Simulation summary

compound & symmetry & functional & K_0 [GPa] \\
\hline
hexagonal Ti3AsN2 & P63/mmc & DFT-PBEsol & 218 \\
HgZn4Te4S & I-4 & DFT-r2SCAN & 52 \\
monoclinic IrBiP & P21/c & DFT-PBEsol & 144 \\
trigonal Hf2SiS6 & P-31m & rev-vdW-DF2 & 38 \\
triclinic MgZnHg2O4 & P-1 & SevenNet-0 (machine-learned potential) & 78 \\
monoclinic AgZn2AlSeS3 & Cm & PET-MAD-S 1.6 (machine-learned potential) & 66 \\
tetragonal SrLiSF & P4/nmm & PET-MAD-S 1.6 (machine-learned potential) & 54 \\
tetragonal CrPt2Pd & P4/mmm & MACE-MPA-0 (machine-learned potential) & 217 \\
Cu2AuBiSe4 & I-42m & SevenNet-0 (machine-learned potential) & 55 \\
tetragonal NiZnSi & P42/mmc & DFT-HSE06 & 132 \\
orthorhombic CdMg2Se2Te & Cmc21 & PET-OMAD-S+D3(BJ) (machine-learned potential) & 46 \\
Al4NAs2Bi & I-4 & DFT-PBEsol & 80 \\
orthorhombic Hf2SnGeO8 & Cmmm & DFT-r2SCAN & 230 \\
ZrNiZnAl & P-3m1 & DFT-PBEsol & 132 \\
trigonal BaSrZn2SiGa & P3m1 & DFT-PBEsol & 45 \\
hexagonal Zr3Au3Cu2 & P-62m & DFT-r2SCAN & 142 \\